{"compound": "Cr3 S5 Tl1", "space_group": "C2/m", "method": "r2SCAN+rVV10", "interband spacing to the next-higher band at the electron band edge [eV]": 0.28, "minimum splitting between the top two valence bands near the VBM [eV]": 0.41, "hole effective mass in the lightest direction [m₀]": 0.69, "largest principal effective mass of holes [m₀]": 2.74, "splitting between the spin-up and spin-down valence band maxima [eV]": 0.43, "VB1–VB2 splitting at the VBM [eV]": 0.58}
{"compound": "La2InN", "space_group": "P63/mmc", "method": "r2SCAN", "volume per atom [Å^3/atom]": 25.8}
{"compound": "Co3 Fe2 Ge1", "space_group": "P-3m1", "method": "r2SCAN", "bulk modulus B [GPa]": 200}
{"compound": "ZnRh2O4", "space_group": "Fd-3m", "system": "(111) surface", "method": "r2SCAN", "ionization energy [eV]": 4.19}
{"compound": "As2 O1 Sr4(001) surface", "space_group": "I4/mmm", "method": "r2SCAN+rVV10", "surface formation energy [J/m²]": 0.66}
{"compound": "Cd2 Ge1 P4 Si1", "space_group": "I-4", "system": "Fe interstitial", "method": "the study of a defect (r2SCAN, against HSE06's band edges)", "defect formation energy for a midgap Fermi level, minimized over the allowed atomic chemical potentials [eV]": 2.63, "energy to form the interstitial from its elemental reservoir at a mid-gap Fermi level [eV]": 1.98}
{"compound": "Be1 O2 Zn1", "space_group": "I-42d", "method": "r2SCAN", "equilibrium crystal shape (ECS) elongation": 1, "particle flatness (Wulff model)": 1.043, "largest {hkl} Wulff area fraction [%]": 65, "mean surface energy of the equilibrium morphology [J/m²]": 1.31, "ΔEf (5 nm particle) [eV/atom]": -2.167, "particle sphericity from the Wulff construction": 0.90}
{"compound": "Al1 Fe14 V1", "space_group": "Cmmm", "method": "r2SCAN", "bulk modulus B [GPa]": 159}
{"compound": "Be2 Ru1 Zn1(110) surface", "space_group": "P4/mmm", "method": "r2SCAN", "electron work function [eV]": 4.58}
{"compound": "PtIn", "space_group": "C2/m", "method": "revTPSS", "mass per unit volume [g/cm^3]": 13.96, "N(EF) [per eV per atom]": 0.33}
{"compound": "cubic perovskite BaPaO3", "method": "r2SCAN+rVV10", "net magnetic moment μ [μ_B/atom]": 0.00}
{"compound": "Cr1 O7 Sb1 Y2", "space_group": "Imma", "method": "r2SCAN", "volume per atom [Å^3/atom]": 12.0}
{"compound": "Heusler Co2MnSi(110) surface", "space_group": "Fm-3m", "method": "r2SCAN", "chlorine adsorption energy calculated with the r²SCAN functional [eV]": -1.921}
{"compound": "CaZr4O9", "space_group": "C2/m", "method": "HSE06", "calculated energy band gap [eV]": 3.46}
{"compound": "Ba1 Ca1 Ga4 O8", "space_group": "Imm2", "system": "neutral O vacancy, in the oxygen-rich limit", "method": "HSE06", "energy of formation [eV]": 4.01}
{"compound": "Sb4Te3S3", "space_group": "Pmc21", "method": "r2SCAN+rVV10", "mass per unit volume [g/cm^3]": 5.58, "formation energy ΔEcp relative to the most competing phases [meV atom⁻¹]": 44, "cohesion energy [eV/atom]": 2.97}